Relaxed structures from a DFT study of S on N's site at the threading screw (c-type) dislocation in AlN (P63mc)

They can include metastable forms and reference structures, such as a clean host or a free molecule. Learned potentials proposed many of the starting structures, and made any amorphous part.

The defect in the dipole's cell (Al336N335S, charge +1), relaxed in r2SCAN:
672
Lattice="17.0646 -18.8737 2.4891 20.2065 18.8737 -2.4891 0 0 9.9566" pbc="T T T"
N 26.649 11.686 -1.418
N 17.394 11.661 -1.33
N 15.87 14.307 -1.314
N 20.47 11.691 -1.206
N 23.559 11.697 -1.237
N 18.93 14.398 -1.099
Al 14.244 9.857 -1.021
N 22.019 14.403 -1.05
Al 26.673 9.887 -0.873
Al 15.802 7.208 -0.825
Al 17.36 9.871 -0.765
Al 15.819 12.517 -0.819
N 20.473 17.106 -0.794
Al 25.11 7.204 -0.746
Al 20.456 9.888 -0.654
Al 23.562 9.894 -0.691
Al 25.126 12.582 -0.676
Al 17.339 4.499 -0.558
Al 18.897 7.187 -0.648
Al 21.999 7.201 -0.622
Al 18.914 12.576 -0.622
Al 22.017 12.584 -0.574
Al 20.439 4.503 -0.468
Al 23.545 4.525 -0.521
Al 17.367 15.259 -0.51
Al 20.471 15.275 -0.388
Al 18.887 1.81 -0.234
Al 21.986 1.822 -0.223
N 4.914 4.508 -0.111
N 31.228 1.857 0.019
Al 1.81 0.886 0.089
Al 4.903 0.885 0.088
Al 35.974 0.881 0.141
N 7.979 4.616 0.093
Al 14.108 -0.924 0.195
Al 26.317 -0.634 0.245
Al 7.942 0.927 0.248
N 9.334 2.077 0.172
N 32.835 4.516 0.222
Al 32.795 0.93 0.283
N 9.596 7.205 0.399
Al 15.765 -3.581 0.491
Al 25.094 -3.583 0.526
Al 6.454 3.596 0.478
N 11.156 9.884 0.544
N 11.068 -4.503 0.599
N 11.157 4.503 0.584
N 29.847 -4.573 0.684
Al 11.061 1.5 0.671
N 29.713 4.498 0.698
Al 12.665 -3.529 0.823
Al 29.943 -1.333 0.816
Al 7.976 6.347 0.805
N 12.708 7.199 0.758
Al 26.577 -6.397 0.888
Al 31.319 3.53 0.918
Al 9.446 3.772 0.88
N 28.188 7.192 0.885
N 14.265 9.884 0.88
N 12.87 1.96 1.033
N 26.635 9.879 1.026
N 7.983 -4.484 1.054
Al 28.134 -4.069 1.077
N 31.61 -1.978 1.129
N 14.277 4.55 1.093
N 26.613 4.49 1.13
N 15.816 7.202 1.075
N 17.364 9.894 1.133
N 15.814 12.593 1.076
Al 11.134 -6.284 1.179
N 9.568 -1.733 1.221
Al 11.115 6.3 1.165
N 25.079 7.192 1.15
N 20.451 9.895 1.246
N 23.542 9.899 1.209
N 25.096 12.598 1.226
Al 9.576 -8.986 1.321
Al 29.786 -6.374 1.278
N 4.91 -4.474 1.345
N 28.188 1.727 1.284
N 17.339 4.47 1.341
Al 29.781 6.285 1.289
N 18.897 7.182 1.251
N 21.988 7.189 1.279
Al 12.674 8.987 1.318
N 18.913 12.603 1.276
N 22.004 12.603 1.325
N 20.432 4.477 1.433
N 23.528 4.487 1.382
N 17.366 15.305 1.38
Al 9.57 -3.614 1.509
N 6.437 -1.773 1.526
Al 28.224 8.986 1.469
Al 14.238 11.665 1.482
N 20.46 15.303 1.51
Al 8.022 -6.296 1.551
N 34.451 -1.755 1.641
N 15.761 1.745 1.576
N 25.044 1.79 1.563
Al 28.203 3.623 1.586
Al 12.699 3.678 1.555
Al 14.234 6.337 1.573
Al 26.658 6.308 1.641
Al 15.793 8.994 1.622
Al 31.369 -3.702 1.651
N 3.362 -1.768 1.668
N 18.868 1.769 1.667
N 21.966 1.778 1.677
Al 25.106 8.99 1.718
Al 17.352 11.68 1.749
Al 26.658 11.655 1.665
Al 15.787 14.378 1.745
Al 17.332 6.291 1.811
Al 18.897 8.985 1.799
Al 22.002 8.993 1.834
Al 23.561 11.686 1.842
Al 6.477 -3.607 1.915
Al 15.765 3.602 1.911
Al 20.439 6.295 1.911
Al 23.546 6.307 1.862
Al 20.456 11.684 1.871
N 17.294 -0.931 1.988
N 20.411 -0.921 1.979
N 23.506 -0.921 2.012
N 1.801 0.926 1.99
N 4.904 0.932 1.994
N 35.954 0.932 2.037
Al 25.091 3.634 1.968
Al 18.902 14.376 1.978
Al 22.013 14.378 2.028
Al 3.37 -3.599 2.075
N 14.088 -0.98 2.115
N 7.948 0.943 2.113
Al 18.873 3.6 2.073
Al 21.98 3.609 2.089
Al 7.891 -0.884 2.221
N 26.532 -0.867 2.151
Al 10.677 -0.713 2.202
Al 14.128 0.943 2.185
N 32.758 0.965 2.2
N 18.868 -14.375 2.33
N 18.87 -3.611 2.256
N 21.986 -3.609 2.276
Al 4.904 -0.909 2.335
Al 32.854 -0.94 2.278
Al 17.304 0.908 2.333
Al 26.489 0.945 2.324
Al 20.458 17.067 2.277
N 15.745 -14.374 2.426
N 20.43 -6.294 2.437
N 15.751 -3.62 2.386
N 25.112 -3.606 2.43
Al 1.818 -0.907 2.377
Al 35.991 -0.907 2.382
Al 29.225 0.712 2.352
Al 20.411 0.912 2.367
Al 23.497 0.919 2.359
N 10.978 1.004 2.437
N 6.472 3.623 2.384
N 17.315 -11.688 2.513
N 20.426 -11.677 2.482
N 18.874 -8.989 2.518
N 17.319 -6.3 2.49
N 23.549 -6.296 2.536
N 23.521 -11.647 2.602
N 15.767 -9.001 2.631
N 21.981 -8.975 2.551
N 29.662 -0.996 2.585
N 14.202 -11.674 2.695
N 25.098 -8.998 2.733
N 14.209 -6.34 2.689
N 12.637 -3.683 2.728
Al 15.733 -1.77 2.724
Al 18.856 -1.782 2.662
Al 21.957 -1.78 2.683
Al 3.358 1.784 2.674
N 9.55 3.699 2.739
N 8.023 6.328 2.705
N 26.647 -6.331 2.787
Al 25.042 -1.766 2.808
Al 6.437 1.787 2.773
Al 34.399 1.771 2.796
N 31.28 3.67 2.823
Al 17.321 -15.293 2.876
Al 20.423 -15.294 2.854
N 12.643 -8.993 2.887
Al 20.424 -4.478 2.911
N 28.198 -3.747 2.869
Al 14.216 -15.291 3.049
Al 18.876 -12.596 3.032
N 11.076 -11.678 3
Al 17.325 -4.48 2.964
Al 23.529 -4.477 2.997
Al 9.49 1.853 3.042
Al 4.907 4.486 2.965
Al 15.775 -12.594 3.136
Al 21.968 -12.588 3.078
Al 17.333 -9.898 3.143
Al 20.426 -9.886 3.106
Al 18.88 -7.184 3.069
Al 21.974 -7.175 3.097
N 11.086 -6.303 3.079
Al 28.14 -1.882 3.12
N 11.156 6.278 3.065
Al 23.509 -9.874 3.223
N 9.535 -8.989 3.219
Al 15.79 -7.205 3.192
N 29.796 -6.308 3.173
Al 14.241 -4.54 3.174
Al 7.974 4.524 3.225
N 29.733 6.3 3.19
N 12.71 8.971 3.218
Al 14.232 -9.888 3.326
Al 25.062 -7.206 3.282
Al 26.575 -4.538 3.32
Al 12.724 -1.962 3.316
Al 32.89 4.532 3.26
Al 12.673 -12.579 3.385
N 9.427 -3.723 3.378
Al 31.352 1.948 3.404
N 28.193 8.993 3.368
N 14.27 11.669 3.378
Al 26.63 -9.884 3.475
Al 12.681 -7.202 3.477
N 7.96 -6.328 3.451
N 31.316 -3.531 3.54
N 12.665 3.522 3.452
N 28.055 3.732 3.458
N 14.248 6.27 3.467
N 26.603 6.342 3.541
Al 9.563 7.19 3.471
N 15.813 8.973 3.518
Al 11.124 -9.894 3.625
Al 28.188 -7.201 3.588
N 25.081 9.002 3.617
Al 11.123 9.882 3.624
N 17.375 11.678 3.643
N 26.639 11.673 3.566
N 15.84 14.387 3.626
Al 11.102 -4.514 3.665
Al 11.071 4.496 3.683
N 17.347 6.266 3.709
N 18.909 8.975 3.697
N 21.999 8.989 3.734
N 23.554 11.702 3.742
Al 9.57 -7.207 3.837
Al 29.748 -4.536 3.785
N 6.434 -3.574 3.824
N 10.966 -1.369 3.799
N 15.781 3.56 3.801
Al 29.739 4.513 3.758
N 20.442 6.276 3.81
N 23.53 6.289 3.762
Al 12.661 7.185 3.847
N 20.464 11.69 3.771
N 29.571 1.392 3.915
N 25.059 3.591 3.874
N 18.925 14.391 3.88
N 22.02 14.403 3.929
N 3.347 -3.571 3.975
N 18.879 3.573 3.97
N 21.972 3.579 3.987
Al 28.215 7.21 3.954
Al 14.23 9.872 3.958
N 7.908 -0.865 4.068
N 14.117 0.863 4.098
Al 14.192 4.483 4.147
Al 26.664 9.882 4.109
Al 15.799 12.567 4.13
Al 7.972 -4.593 4.171
Al 9.29 -2.054 4.202
N 4.887 -0.875 4.234
N 32.797 -0.875 4.183
N 17.3 0.875 4.225
N 26.524 0.9 4.16
Al 26.596 4.611 4.242
Al 15.775 7.184 4.152
Al 25.085 7.23 4.235
Al 17.343 9.877 4.207
N 20.49 17.102 4.177
Al 31.138 -1.761 4.328
N 1.802 -0.877 4.275
N 35.965 -0.874 4.273
N 20.413 0.882 4.264
N 23.498 0.886 4.256
Al 12.444 1.758 4.25
Al 27.903 2.09 4.315
Al 18.882 7.187 4.327
Al 20.448 9.887 4.323
Al 23.553 9.902 4.288
Al 25.124 12.585 4.303
Al 4.909 -4.501 4.424
Al 17.306 4.491 4.416
Al 21.987 7.201 4.357
Al 18.907 12.573 4.355
Al 22.014 12.586 4.404
Al 20.421 4.502 4.51
Al 23.521 4.518 4.459
Al 17.366 15.251 4.465
N 15.801 -1.826 4.62
N 18.886 -1.811 4.56
N 21.995 -1.807 4.582
N 3.382 1.811 4.574
Al 15.697 1.8 4.596
Al 20.474 15.271 4.587
Al 6.439 -1.806 4.663
N 25.12 -1.802 4.71
Al 34.383 -1.811 4.66
N 6.521 1.81 4.674
Al 18.848 1.808 4.737
Al 25.026 1.836 4.713
N 34.445 1.823 4.693
N 17.313 -15.26 4.776
N 20.426 -15.261 4.754
N 20.443 -4.497 4.812
Al 3.357 -1.807 4.752
Al 21.954 1.817 4.76
N 14.193 -15.258 4.945
N 18.877 -12.577 4.932
N 17.332 -4.508 4.864
N 23.567 -4.496 4.902
N 9.704 1.857 4.9
N 4.939 4.499 4.868
N 15.761 -12.576 5.036
N 21.985 -12.57 4.979
N 17.33 -9.897 5.043
N 20.437 -9.882 5.007
N 18.886 -7.194 4.969
N 21.998 -7.184 4.998
N 28.25 -1.884 4.965
N 23.541 -9.876 5.121
N 15.79 -7.229 5.091
N 14.267 -4.617 5.07
N 12.912 -2.079 5.148
Al 17.339 -0.883 5.06
Al 20.429 -0.881 5.056
Al 23.534 -0.872 5.098
Al 1.826 0.886 5.067
Al 4.939 0.882 5.077
Al 36.002 0.885 5.108
N 8.057 4.515 5.115
Al 17.319 -17.088 5.182
N 14.211 -9.88 5.225
N 25.107 -7.207 5.177
N 26.659 -4.539 5.193
Al 14.302 -0.928 5.222
Al 26.714 -0.901 5.201
Al 8.132 0.922 5.176
N 31.536 2.055 5.245
N 32.905 4.61 5.156
N 12.649 -12.542 5.276
Al 18.886 -3.579 5.336
Al 32.951 0.924 5.297
Al 18.876 -14.393 5.409
N 26.668 -9.888 5.373
N 12.651 -7.208 5.379
Al 21.989 -3.578 5.353
N 9.609 7.194 5.368
Al 15.774 -14.394 5.505
N 11.092 -9.889 5.526
N 28.236 -7.204 5.485
Al 20.434 -6.276 5.516
Al 15.791 -3.597 5.453
Al 25.09 -3.574 5.527
Al 6.478 3.579 5.473
N 11.158 9.88 5.524
Al 17.333 -11.696 5.591
Al 20.426 -11.687 5.561
Al 18.883 -8.986 5.595
Al 21.976 -8.975 5.632
Al 17.34 -6.287 5.564
Al 23.536 -6.277 5.617
N 11.09 -4.504 5.564
Al 11.185 -1.501 5.649
N 11.177 4.499 5.576
Al 23.511 -11.672 5.69
Al 15.797 -9.003 5.711
N 9.54 -7.2 5.737
N 29.821 -4.519 5.66
N 29.724 4.501 5.66
N 12.704 7.186 5.744
Al 14.236 -11.675 5.767
Al 25.077 -8.994 5.813
Al 14.269 -6.35 5.783
Al 28.195 -3.574 5.819
Al 29.797 1.512 5.765
Al 9.579 3.526 5.801
Al 8.016 6.292 5.776
Al 26.633 -6.312 5.87
Al 12.8 -3.774 5.857
Al 31.441 3.77 5.943
N 28.186 7.211 5.855
N 14.262 9.871 5.854
Al 12.68 -8.995 5.964
N 9.376 -1.961 6.013
N 14.263 4.481 6.029
N 15.808 7.181 6.046
N 26.646 9.904 6.009
N 15.854 12.528 6.029
Al 11.125 -11.679 6.085
Al 11.132 -6.302 6.144
N 7.97 -4.55 6.074
N 27.994 1.984 6.122
N 26.596 4.569 6.147
N 25.073 7.221 6.135
N 17.371 9.868 6.106
N 12.677 1.732 6.194
Al 11.112 6.279 6.155
N 18.899 7.175 6.227
N 20.454 9.892 6.224
N 23.544 9.909 6.188
N 25.109 12.61 6.202
Al 9.576 -8.99 6.296
Al 29.743 -6.299 6.265
N 4.908 -4.468 6.323
N 31.313 -1.729 6.271
N 17.338 4.473 6.318
Al 29.778 6.308 6.254
N 21.987 7.192 6.257
Al 12.675 8.977 6.295
N 18.923 12.591 6.256
N 22.012 12.605 6.304
N 20.434 4.476 6.411
N 23.523 4.492 6.357
Al 28.23 9.003 6.447
Al 14.249 11.654 6.435
N 17.391 15.288 6.375
Al 9.548 -3.679 6.536
N 15.808 1.773 6.499
Al 12.676 3.612 6.483
Al 14.228 6.292 6.526
N 20.48 15.301 6.486
Al 8.015 -6.338 6.553
Al 31.316 -3.618 6.565
N 34.495 -1.79 6.559
N 6.486 -1.744 6.559
N 18.883 1.772 6.638
N 25.071 1.784 6.602
Al 28.175 3.712 6.627
Al 26.652 6.36 6.642
Al 15.792 8.977 6.592
Al 26.682 11.691 6.643
N 3.379 -1.766 6.652
N 21.98 1.778 6.66
Al 25.11 9.014 6.701
Al 17.373 11.641 6.726
Al 15.866 14.255 6.737
Al 17.333 6.29 6.788
Al 23.547 6.313 6.838
Al 18.904 8.975 6.776
Al 22.006 8.995 6.812
Al 20.467 11.68 6.85
Al 23.572 11.695 6.82
Al 6.483 -3.602 6.894
Al 15.771 3.606 6.888
Al 25.091 3.642 6.941
Al 20.442 6.294 6.889
N 17.339 -0.93 6.965
N 20.438 -0.92 6.956
N 23.551 -0.915 6.993
N 1.825 0.926 6.968
N 4.947 0.933 6.972
N 35.989 0.927 7.014
Al 18.878 3.602 7.047
Al 18.931 14.364 6.958
Al 22.032 14.379 7.006
N 17.332 -17.06 7.081
Al 3.374 -3.597 7.057
N 14.297 -0.943 7.087
N 26.738 -0.913 7.119
N 8.155 0.979 7.096
Al 21.985 3.61 7.068
N 18.887 -3.611 7.237
Al 8.119 -0.944 7.167
Al 11.566 0.717 7.176
Al 14.353 0.884 7.194
N 32.929 0.926 7.17
Al 26.694 1 7.194
N 18.882 -14.375 7.309
N 22.003 -3.61 7.253
Al 4.942 -0.907 7.317
Al 33.083 -0.893 7.278
Al 17.341 0.91 7.306
Al 20.429 0.913 7.344
Al 23.531 0.925 7.34
Al 20.501 17.064 7.263
N 15.768 -14.366 7.405
N 20.439 -6.296 7.416
N 15.775 -3.622 7.359
N 25.126 -3.601 7.426
N 11.27 -1.001 7.412
Al 1.836 -0.908 7.355
Al 36.03 -0.912 7.354
Al 30.424 -0.61 7.364
N 6.493 3.619 7.368
N 17.326 -11.683 7.492
N 20.438 -11.682 7.462
N 18.881 -8.99 7.496
N 21.992 -8.983 7.531
N 17.329 -6.302 7.465
N 23.555 -6.293 7.518
N 23.546 -11.677 7.586
N 15.777 -8.992 7.611
Al 18.883 -1.782 7.643
N 29.884 1.054 7.553
Al 3.383 1.783 7.648
N 14.224 -11.645 7.667
N 25.105 -9.003 7.709
N 14.226 -6.327 7.683
N 12.696 -3.698 7.716
N 28.242 -3.66 7.729
Al 15.806 -1.787 7.746
Al 21.981 -1.78 7.651
Al 25.098 -1.751 7.736
Al 6.509 1.769 7.707
N 9.607 3.681 7.706
N 8.035 6.336 7.667
Al 20.438 -15.295 7.831
N 26.664 -6.336 7.758
Al 34.462 1.786 7.81
N 31.339 3.718 7.805
Al 17.335 -15.292 7.855
N 12.648 -8.982 7.865
Al 17.339 -4.485 7.939
Al 20.437 -4.479 7.889
Al 4.918 4.477 7.947
Al 14.236 -15.274 8.01
Al 18.885 -12.596 8.01
N 11.089 -11.665 7.988
Al 18.887 -7.186 8.047
N 11.091 -6.278 8.045
Al 23.542 -4.474 7.986
Al 12.754 -1.853 8.018
Al 28.175 -1.862 8.043
Al 15.786 -12.585 8.111
Al 21.981 -12.597 8.059
Al 17.34 -9.895 8.123
Al 20.432 -9.89 8.085
Al 21.982 -7.18 8.075
Al 31.403 1.897 8.131
N 11.16 6.298 8.056
Al 23.523 -9.891 8.197
N 9.541 -8.969 8.197
Al 15.802 -7.199 8.179
Al 25.073 -7.206 8.246
N 29.783 -6.304 8.165
Al 14.271 -4.524 8.202
Al 26.643 -4.529 8.212
Al 8.002 4.535 8.154
N 29.737 6.288 8.155
N 12.715 8.977 8.196
Al 14.242 -9.87 8.306
Al 9.518 1.958 8.295
Al 32.924 4.534 8.288
N 28.197 8.985 8.347
N 14.303 11.638 8.337
Al 12.712 -12.526 8.369
Al 26.633 -9.895 8.449
N 8.001 -6.269 8.448
N 31.46 -3.747 8.439
N 9.582 -3.521 8.433
N 12.819 3.72 8.353
N 14.29 6.323 8.427
Al 12.685 -7.19 8.45
N 28.211 3.553 8.521
N 26.644 6.292 8.536
Al 9.564 7.19 8.454
N 15.832 8.979 8.493
Al 11.127 -9.877 8.606
Al 28.189 -7.205 8.568
Al 11.143 4.508 8.642
N 25.096 8.99 8.598
Al 11.122 9.865 8.604
Al 11.175 -4.496 8.662
Al 29.778 -4.513 8.724
N 17.364 6.272 8.69
N 23.541 6.29 8.736
N 18.921 8.971 8.677
N 22.005 8.988 8.712
Al 9.588 -7.186 8.828
N 6.467 -3.559 8.784
N 11.278 1.37 8.775
N 15.814 3.573 8.798
N 25.082 3.614 8.83
Al 29.815 4.515 8.762
N 20.454 6.276 8.789
Al 12.678 7.195 8.814
N 29.981 -1.355 8.884
N 18.902 3.573 8.946
Al 28.232 7.2 8.944
N 3.369 -3.569 8.955
N 14.337 0.864 9.042
N 21.993 3.583 8.967
Al 8.055 -4.483 9.128
N 8.13 -0.862 9.081
N 33.015 -0.887 9.114
N 26.687 0.952 9.11
Al 14.275 4.588 9.146
Al 9.802 -1.76 9.235
N 4.947 -0.873 9.21
N 17.358 0.876 9.206
N 20.442 0.882 9.243
N 23.549 0.897 9.236
Al 12.954 2.051 9.177
Al 26.678 4.515 9.205
Al 31.661 -2.104 9.253
N 1.835 -0.877 9.253
N 36.026 -0.878 9.251
Al 28.396 1.791 9.284
Al 4.941 -4.489 9.399
N 18.852 -1.81 9.543
N 21.947 -1.813 9.549
N 3.356 1.813 9.547
Al 6.549 -1.799 9.579
N 15.72 -1.811 9.647
N 25.012 -1.785 9.628
N 6.443 1.827 9.603
Al 15.806 1.806 9.637
Al 25.106 1.887 9.609
N 20.438 -15.262 9.731
Al 3.399 -1.804 9.723
Al 34.495 -1.821 9.704
N 34.386 1.808 9.71
N 17.324 -15.261 9.756
N 17.306 -4.5 9.842
N 20.43 -4.497 9.79
N 14.21 -15.256 9.916
N 18.878 -12.576 9.91
N 18.874 -7.19 9.948
N 23.556 -4.496 9.886
N 12.537 -1.858 9.876
N 15.765 -12.57 10.012
N 21.987 -12.578 9.958
N 17.323 -9.887 10.023
N 20.432 -9.883 9.985
N 21.986 -7.186 9.974
Al 17.298 -0.881 10.05
Al 20.399 -0.881 10.035
N 23.531 -9.887 10.094
N 15.765 -7.198 10.076
N 25.072 -7.247 10.144
N 26.622 -4.656 10.122
N 14.187 -4.517 10.092
Al 23.454 -0.87 10.064
Al 17.341 -17.089 10.162
N 14.209 -9.872 10.205
S 27.914 -2.062 10.214
N 12.667 -12.543 10.268
N 12.637 -7.197 10.348
Al 18.87 -3.578 10.313
Al 21.975 -3.579 10.332
Al 18.884 -14.393 10.387
N 26.663 -9.892 10.351
Al 15.784 -14.388 10.48
Al 20.428 -11.688 10.538
N 11.091 -9.885 10.504
N 28.229 -7.216 10.477
Al 17.328 -6.278 10.547
Al 20.424 -6.276 10.494
Al 17.334 -11.69 10.57
Al 18.879 -8.983 10.574
Al 21.971 -8.978 10.607
Al 23.523 -6.284 10.591
Al 23.513 -11.679 10.659
Al 15.788 -8.985 10.691
N 9.543 -7.192 10.725
Al 14.245 -11.667 10.755
Al 25.061 -9.018 10.79
Al 14.228 -6.295 10.755
Al 12.678 -8.984 10.943
Al 11.128 -11.677 11.058
N 17.309 -17.063 12.062
